First-principles data

## scheelite-type SrMoO4, silver atom occupying a strontium lattice site (Ag(Sr)), site fraction 1/4
N12 results
M_tot per cell: 1 μB
highest spin moment of any atom: 0.331 μB

## chalcopyrite ZnSnAs2 in I-42d, Na substituting for Zn, 1 in 8
r2SCAN+rVV10 results
remark: doubtful
M_tot per cell: 0.185 μB
highest spin moment of any atom: 0.021 μB

## tetragonal Na2CdTiO4 in No. 82, nitrogen atom occupying an oxygen lattice site (N(O)), site fraction 1/16
r2SCAN+D3(BJ)-ATM results
M_tot per cell: 1 μB
highest spin moment of any atom: 0.687 μB

## ilmenite NiTiO3 in R-3, Al substituting for Ti, 1 in 8
DFT (PBEsol) results
remark: not the ground state
M_tot per cell: 15 μB
highest spin moment of any atom: 1.467 μB

## triclinic Hg3As2Cl2 in No. 2, neutral missing chlorine atom (v(Cl)), cell size N_atoms = 35
DFT-LDA results
remark: doubtful
M_tot per cell: 0.056 μB
highest spin moment of any atom: 0.053 μB

## Na3Ba3SbBi2 in P31m, neutral Bi interstitial, 27-atom cell
r2SCAN meta-GGA results
remark: doubtful
M_tot per cell: 0.500 μB
highest spin moment of any atom: 0.079 μB

## pyrite-type PbO2 in No. 205, scandium atom occupying a lead lattice site (Sc(Pb)), site fraction 1/8
r2SCAN+rVV10 results
M_tot per cell: 1 μB
highest spin moment of any atom: 0.120 μB

## Tl2ReCl6 in Fm-3m, Te substituting for Cl, 1 in 24
DFT (PBEsol) results
remark: not the ground state
M_tot per cell: 11 μB
highest spin moment of any atom: 1.844 μB

## MgZnSSe in Pm, I substituting for Se (site 4 of 4), 1 in 8
AM05 results
remark: doubtful: the run may have ended in a false, metastable or unconverged electronic or spin state
M_tot per cell: 0.000 μB
highest spin moment of any atom: 0.000 μB

## Sr2ZrTiO6 in C2/m, neutral O vacancy (4-fold site), 30-atom cell
r2SCAN+rVV10 results
M_tot per cell: 1.955 μB
highest spin moment of any atom: 0.260 μB

## SrAlVO5 in C2/c, neutral O vacancy (4-fold site), 32-atom cell
r2SCAN+rVV10 results
M_tot per cell: 2 μB
highest spin moment of any atom: 1.189 μB

## monoclinic Sc2ZnSnN4 in No. 6, neutral missing tin atom (v(Sn)), cell size N_atoms = 32
DFT (PBEsol) results
remark: doubtful
M_tot per cell: 4 μB

## monoclinic SiO2 in No. 12, arsenic atom occupying an oxygen lattice site (As(O)) (site 8 of 8), site fraction 1/24
r2SCAN+D3(BJ) results
M_tot per cell: 1 μB
highest spin moment of any atom: 0.412 μB

## orthorhombic Ag3TaSe2Te2 in No. 35, neutral native tantalum interstitial (Ta(i)), cell size N_atoms = 32
DFT (PBEsol) results
M_tot per cell: 3 μB
highest spin moment of any atom: 0.869 μB

## paramontroseite VO2 in No. 62, hydrogen atom occupying an oxygen lattice site (H(O)) (site 1 of 2), site fraction 1/16
HISS results
M_tot per cell: 9 μB
highest spin moment of any atom: 1.498 μB

## monoclinic Rb2CdZn2S4 in No. 12, neutral missing zinc atom (v(Zn)), cell size N_atoms = 36
vdW-DF results
remark: doubtful
M_tot per cell: 0.500 μB
highest spin moment of any atom: 0.191 μB